First-principles data

Formula  Case  Functional  Remark  Result
unfunctionalized RuO2(110)  ordered monolayer of the alcohol C4H10O (R-OH → RO* + H*, R = butyl, H* on a surface anion), 3.4 molecules per nm², 2 per cell  r2SCAN+rVV10 on rev-vdW-DF2 geometries  this kind of calculation missed its lab check; r2SCAN+rVV10's magnetism here may be an artefact; such changes were mostly too negative; without spin, though the layer may be magnetic  overlayer-induced change in work function ΔW -0.52 eV
α-quartz SiO2(10-10) with 7.6 vicinal silanols per nm²  ordered monolayer of the silanetriol C8H20O3Si (O-H* + R-Si(OH)3 → O-Si(OH)2R* + H2O, R = octyl), 3.82 molecules per nm², 1 per cell  optB88-vdW on rev-vdW-DF2 geometries  this kind of calculation missed its lab check; such changes were mostly too negative; the silanes aren't cross-linked  work function shift relative to the uncoated surface, from the vacuum potential step in the absence of band bending -0.34 eV
bare Ir(111) surface  ordered monolayer of the phosphonic acid C11H25O4P (R-PO(OH)2 → RPO3H* + ½ H2, R = 11-hydroxyundecyl), 3.93 molecules per nm², 1 per cell  BEEF-vdW on rev-vdW-DF2 geometries  this kind of calculation missed its lab check; such changes were mostly too negative  overlayer-induced change in work function ΔW -1.75 eV
unpassivated (110) face of rutile-structured TiO2  ordered monolayer of C6H6O (R-OH → RO* + H*, R = phenyl, H* on a surface anion), 2.61 molecules per nm², 1 per cell  BEEF-vdW on rev-vdW-DF2 geometries  this kind of calculation missed its lab check; sensitive to the slab's thickness; such changes were mostly too negative  work function shift relative to the uncoated surface, from the vacuum potential step in the absence of band bending -1.03 eV
unpassivated (10-10) face of wurtzite ZnO  ordered monolayer of the phosphonic acid C2H7O3P (R-PO(OH)2 → RPO3H* + H*, R = ethyl, H* on a surface anion), 2.98 molecules per nm², 1 per cell  rev-vdW-DF2  this kind of calculation missed its lab check; such changes were mostly too negative  work function shift relative to the uncoated surface, from the vacuum potential step in the absence of band bending -0.59 eV
bare Al(111)  ordered monolayer of C6H6O (R-OH → RO* + ½ H2, R = phenyl), 4.84 molecules per nm², 2 per cell  rev-vdW-DF2  this kind of calculation missed its lab check; such changes were mostly too negative; a thicker slab binds a little more weakly  overlayer-induced change in work function ΔW -0.27 eV
bare NiAl(110)  ordered monolayer of the phosphonic acid C11H23O3P (R-PO(OH)2 → RPO3H* + ½ H2, R = undec-10-enyl), 4.33 molecules per nm², 1 per cell  r2SCAN+rVV10 on rev-vdW-DF2 geometries  this kind of calculation missed its lab check; such changes were mostly too negative  overlayer-induced change in work function ΔW -1.72 eV
bare Pt(111) surface  ordered monolayer of the thiol C7H8S (R-SH → RS* + ½ H2, R = benzyl), 5 molecules per nm², 2 per cell  BEEF-vdW on rev-vdW-DF2 geometries  this kind of calculation missed its lab check; such changes were mostly too negative  overlayer-induced change in work function ΔW -2.11 eV